According to r2SCAN+rVV10, SrZn2Sb2 (space group Amm2) has an absorption of a small sphere in water (400 to 700 nm) of 4.6 μm²/μm³ and an absorption of a small sphere in water (700 to 1350 nm) of 0.73 μm²/μm³. At the DFT (r2SCAN) level, FeMoSb (space group F-43m, no. 216) shows an absorption of a small sphere in water (400 to 700 nm) of 9.2 μm²/μm³ and an absorption of a small sphere in water (700 to 1350 nm) of 2.3 μm²/μm³. According to DFT (r2SCAN), BaMg2PtSi (space group I4mm) has an absorption of a small sphere in water (400 to 700 nm) of 18 μm²/μm³ and an absorption of a small sphere in water (700 to 1350 nm) of 5.0 μm²/μm³. According to r2SCAN+rVV10, Y4Sr3S8 (space group C2/m, no. 12) has an absorption of a small sphere in water (400 to 700 nm) of 2.4 μm²/μm³ and an absorption of a small sphere in water (700 to 1350 nm) of 27 μm²/μm³.